{"formula": "Ni2Co3", "sg": "P4/mmm", "case": "(110) biaxial strain, ε = +1.5%", "xc": "PET-OMat-S (machine-learned potential)", "mean atomic volume [A^3/atom]": 10.9}